(001)-oriented SrTiO3/SrHfO3 perovskite superlattice, 1 and 3 cation planes in turn, stress-free, space group Pc, pseudocubic axes a ≤ b, single domain at 0 K and fixed strain
functional: DFT (PBEsol)
remark: not checked against measurements; the cell is polar, so this may be a frozen ferroelectric's response; omits the quantum motion that keeps real SrTiO3 non-polar
mean static permittivity: 34.9
static permittivity normal to the layers: 39.8
static permittivity along a: 32.5
static permittivity along b: 32.5
static permittivity along c: 39.8

HfO2 (space group Pca21), C on O's site next to La on Hf's site, charge 0, spin 1/2, on the O site with 4 Hf at a mean 2.18 Å, about C1 symmetry, nucleus: O with 4 Hf at 2.13 to 2.40 Å, 2.52 Å from the atom with the most spin
functional: HSE06 hybrid DFT
remark: the electron may be partly the host's own
net p spin on the atom (in its PAW sphere): 0.036 electrons

adsorbate-free Ge(001)-(2×1), reaction Pb (adatom) + Ge (top layer) → Pb (top layer) + Ge (adatom) (an adatom's exchange into the top layer), 2.56 nm² cell
functional: transition-state theory on rev-vdW-DF2//r²SCAN+rVV10
remark: not checked against measurements
log10 of the rate constant of crossing the barrier in s⁻¹ (300 °C): 2.7
log10 of the rate constant of crossing the barrier in s⁻¹ (400 °C): 4.1
log10 of the rate constant of crossing the barrier in s⁻¹ (500 °C): 5.2

amorphous Al2O3 on β-Ga2O3(-201), O vacancy with added 2 H (charge +2; 2.4 Å into the β-Ga2O3 from the interface; nearest its centre are Ga at 1.4 Å, H at 1.5 Å and O at 1.7 Å) in a stack
functional: PBEsol on HSE06 geometries
remark: atoms' shifts narrowly missed their lab check; one small model of the interface; the glass has partly ordered
initial-state O 1s binding-energy shift caused by the defect (one atom 4.1 Å from the defect's centre): 0.60 eV
initial-state Ga 2p binding-energy shift caused by the defect (one atom 4.1 Å from the defect's centre): 0.89 eV
initial-state Ga 2p binding-energy shift caused by the defect (one atom 4.9 Å from the defect's centre): 0.77 eV
initial-state Ga 2p binding-energy shift caused by the defect (one atom 5.0 Å from the defect's centre): 0.76 eV

bixbyite In2O3 (space group Ia-3), technetium at the indium position (Tc_In), charge +3, spin 1/2, on the In site with 6 O at a mean 2.19 Å, about C2 symmetry, nucleus: In with 6 O at 2.10 to 2.39 Å, 3.92 Å from the atom with the most spin, mean of 2 alike
functional: r²SCAN on HSE06 geometries
remark: the sign means little, as η is near 1
quadrupole coupling eQVzz/h of ¹¹⁵In: -170 MHz

amorphous In-Ga-Zn-O (In:Ga:Zn = 10:1:1), In atom (bonded to 6 O at 2.12 to 2.23 Å), defect-free, quenched sample 5
functional: r2SCAN meta-GGA
remark: such values missed their lab check, which had only other elements; a learned potential made the glass
quadrupole coupling C_Q of ¹¹⁵In: 110 MHz
field-gradient asymmetry η: 0.35

ZrO2 (space group Pca21), interstitial iron atom (Fe_i), with the pure elements as reservoirs
functional: HSE06 hybrid DFT
remark: a lower state may be missing; a hybrid suits this metal reservoir poorly; not checked against measurements
formation energy with Fermi level in mid gap: 2.17 eV
most stable charge with Fermi level in mid gap: 2 e
formation energy with Fermi level at valence band top (charge +4): -6.48 eV
formation energy with Fermi level at valence band top (charge +3): -5.42 eV
formation energy with Fermi level at valence band top (charge +2): -3.35 eV
formation energy with Fermi level at valence band top (charge +1): -0.30 eV

a-SiOₓ (x = 1.5, Si44O66 model), one triplet O2 molecule, at one cell's bottleneck, in a ring of 7 Si and 5 O atoms, centred 1.99 Å from the nearest atom of the undisturbed glass, closest contact O to O 2.43 Å
functional: r²SCAN+rVV10
remark: not checked against measurements; the glass is a bond-switching model; the search can miss sites where the gas takes an electron or reacts
barrier to permeation (highest point of the easiest path through the glass, relative to the free gas): 0.94 eV
barrier to diffusion (highest point of the easiest path through the glass, relative to the lowest site): 1.26 eV
zero-point correction to the barrier to permeation: 0.05 eV

ZrSiO4 (space group I41/amd), interstitial hydrogen atom (H_i), net spin 1 μB at charge 0 and 0 μB at charge -1, in a metastable form at charge 0
functional: r2SCAN meta-GGA
remark: one charge is never the lowest (negative U); such energies were too low in their lab check
vertical emission energy if radiative (electron capture at charge 0): 0.43 eV
vertical photoionization energy (electron release from charge -1): 4.40 eV
vertical emission energy if radiative (hole capture at charge -1): 0.83 eV
vertical photoionization energy (hole release from charge 0): 4.81 eV

the reaction SiH4* → SiH3* + H* on Ni/Si-terminated NiSi(111) precovered with 1.7 CH2CHCH2 per nm², 1.16 nm² cell
functional: optB88-vdW//rev-vdW-DF2
remark: the same calculation in rev-vdW-DF2 missed its lab check on clean surfaces' barriers; it binds differently on the clean surface; the clean surface's value is doubtful
energy of the transition state less that on the clean surface, both relative to the gas: 0.01 eV

amorphous Si42C10O64 cell representing H-free SiOC with 9 at.% C, reaction Si-O + H2S → Si-SH + H-O of one molecule with one Si-O bond, at one 1.63 Å bond picked as typical, with the attacked Si bonded to 4 O, and the leaving O to 2 Si at an angle of 134° to the bond
functional: rev-vdW-DF2 on r²SCAN+rVV10 geometries
remark: barely checked against measurements; the glass is a bond-switching model; probably about 0.2 eV too low, to judge by coupled cluster on molecules
transition-state energy (relative to the free gas and the empty glass): 2.35 eV
activation barrier (from the molecule's lowest state beside the bond): 2.83 eV

α-cristobalite SiO2(101) surface with 4.9 single silanol groups per nm², gain peak (mostly the antisymmetric deformation of CH3 bonded to O) in the infrared difference spectrum (after less before, reacting groups only, field normal to the surface, 20 cm-1 line width) of the step Hf-O-H* + Ti(OMe)4 → Hf-O-Ti(OMe)3* + MeOH (earlier: HfCl4 binds at O-H and loses Cl as HCl, then H2O replaces the grafted group's Cl with OH, releasing HCl (three times)), 1.6 nm² cell
functional: r²SCAN+rVV10
remark: not checked against measurements; the product may have lower forms
infrared intensity gained (per cell, as that of one line of the same height): 9.0 km/mol

Mo(110)–amorphous SiO2–Mo(110) junction with O added at an areal density of 1.8 nm⁻², Mo atom (bonded to 1 F at 2.14 Å and 9 Mo at 2.64 to 3.15 Å; bonded to the added F; in the electrode's outer plane) at interstitial F (1.7 Å into the amorphous SiO2 from the electrode's outer plane) in a stack
functional: r²SCAN ΔSCF
remark: atoms' shifts narrowly missed their lab check; one small model of the interface; the stack has a lower, rebuilt form
core-level Mo 3d5/2 binding energy (from the Fermi level, calibrated to one measured line): 228.07 eV
core-level Mo 3d binding-energy shift (relative to the mean line inside the electrode without the defect): 0.00 eV

O vacancy in a stack of monoclinic HfO2(001) sandwiched between Ti3AlC(001) electrodes, 4.1 Å from the electrode's outer plane at interface 1, in the monoclinic HfO2, at a site bonded to 4 Hf, 7.5×10¹³ per cm²
functional: r2SCAN meta-GGA
remark: one site in one model; only its sign was checked against measurements
shift of the electron barrier (positive if the effective work function rises): 0.02 eV

elementary step Hf(NH2)F4* → Hf(NH2)F3* + F* at the Hf/N-terminated (100) surface of HfN
functional: harmonic transition-state theory on r²SCAN+rVV10//rev-vdW-DF2
remark: the same calculation in rev-vdW-DF2 missed its lab check on barriers
log10 of the forward rate constant in s⁻¹ (200 °C): -2.6
log10 of the forward rate constant in s⁻¹ (300 °C): 0.1
log10 of the forward rate constant in s⁻¹ (400 °C): 2.0
log10 of the backward rate constant in s⁻¹ (300 °C, per site at unit coverages): 4.8

BH2* → BH* + H* on Pt(111)
functional: harmonic transition-state theory on r²SCAN+rVV10//rev-vdW-DF2
remark: the same calculation in rev-vdW-DF2 missed its lab check on barriers; no saddle was found on the path
log10 of the forward rate constant in s⁻¹ (200 °C): 13.0
log10 of the forward rate constant in s⁻¹ (300 °C): 13.1
log10 of the forward rate constant in s⁻¹ (400 °C): 13.1
log10 of the backward rate constant in s⁻¹ (300 °C, per site at unit coverages): 6.7

the reaction SiH4* → SiH3* + H* on Ir(111) precovered with 1.9 acac per nm², 1.61 nm² cell, acac: acetylacetonate
functional: harmonic transition-state theory on r²SCAN+rVV10//rev-vdW-DF2
remark: the same calculation in rev-vdW-DF2 missed its lab check on clean surfaces' barriers; an adsorbed state may be short-lived; it may split as it lands; the path may rise further; only an estimate, as no saddle converged
log10 of the forward rate constant in s⁻¹ (200 °C): 9.6
log10 of the forward rate constant in s⁻¹ (300 °C): 10.0
log10 of the forward rate constant in s⁻¹ (400 °C): 10.2

OH-covered β-Ga2O3(010) (terminal hydroxyl density 5.8 nm⁻², bridging hydroxyl density 5.8 nm⁻²), surface O atom (bonded to 2 Ga, and to Ti of the adsorbate; 1.6 Å below the adsorbate-free surface's top heavy atom) beside the adsorbed product of the step O-H* + Ti(NMe2)4 → O-Ti(NMe2)3* + HNMe2, coverage 0.73 per nm²
functional: PBEsol ΔSCF on r²SCAN+rVV10 geometries
remark: its lab check passed, but had no case like this; the product may have lower forms
core-level O 1s binding energy (from the vacuum level of the adsorbate-free surface, calibrated to one measured line): 535.08 eV
core-level O 1s binding-energy shift (relative to the substrate's own line): -0.69 eV

Si-I, complex formed by a substitutional gallium impurity and a substitutional sulfur impurity (Ga_Si–S_Si), charge 0, spin 1/2, about C3v symmetry, nucleus: Si with 3 Si at 2.35 Å and 1 S at 2.39 Å, with the most spin, mean of 3 alike
functional: DD-PBE0 on HSE06 geometries
remark: probably depends on the cell's size
net spin on the atom (in its Voronoi cell): 0.103 electrons

O vacancy in amorphous In-Ga-Sn-Zn oxide (In:Ga:Sn:Zn = 2:1:1:2), 22 sampled sites that can trap electrons, Fermi level at the conduction band minimum
functional: HSE06 (relaxed in HSE06)
remark: a learned potential made the glass; not checked against measurements
share of sites whose stable charge is +2: 91 %
share of sites whose stable charge is 0: 9 %

GaAl3P4 (space group P-43m), C on P's site, an ordered alloy
functional: HSE06 hybrid DFT
remark: not checked against measurements
highest stable charge: 0.00 e
lowest stable charge: -1 e

interstitial H in amorphous In-Sn-O with an In/Sn atomic ratio of 5/1, mean over 6 sites with 1 In + 1 Sn around the site, Fermi level at the conduction band minimum, against ½H2
functional: HSE06 hybrid DFT
remark: a learned potential made the glass; not checked against measurements
formation energy (charge -1, counting only the hydride at -1): 1.65 eV

amorphous HfOF2, reaction Hf* + 4 F* + 2 HNMe2(g) → Hf vacancy + HfF2(NMe2)2(g) + 2 HF(g) at a top Hf atom (originally bonded to 6 F), 1.39 nm² cell
functional: RPBE//r²SCAN+rVV10
remark: r2SCAN+rVV10 missed its lab check on which materials etch; one site of one small amorphous model
overall reaction energy per atom removed: 3.20 eV

amorphous Ta3N5, reaction Ta-N + HBr → Ta-Br + H-N of one molecule with one Ta-N bond, at one 2.04 Å bond picked as typical, with the attacked Ta bonded to 5 N, and the leaving N to 4 Ta at angles of 97°, 98° and 140° to the bond
functional: r²SCAN+rVV10
remark: this method missed its lab check on reaction energies; a learned potential made the glass; other bonds change too; the search is unsure in glasses with a metal; the molecule splits at another bond first; the attacked bond doesn't fully break
free energy of reaction (each gas at 1 bar, 25 °C): 3.04 eV
free energy of reaction (each gas at 1 bar, 400 °C): 3.67 eV
free energy of reaction (each gas at 1 bar, 900 °C): 4.49 eV